Computed values

1. the gas-phase dissociation Si(OMe)3(OEt) → Si(OMe)3 + OEt: B2GP-PLYP-D3(BJ)//ωB97X-D3(BJ) (remark: not checked against measurements; a structure keeps a stray imaginary mode) bond dissociation energy at 0 K 5.31 eV
2. clean p(2×2) Ge(100) with tilted (buckled) surface dimers and adsorbed CF, coverage 0.78 per nm², intact: HSE06-D3//r²SCAN+rVV10 (remark: the same calculation in r2SCAN+rVV10 missed its lab check; at best metastable, as a reacted form is lower in r2SCAN+rVV10) adsorption energy (negative if bound) -2.37 eV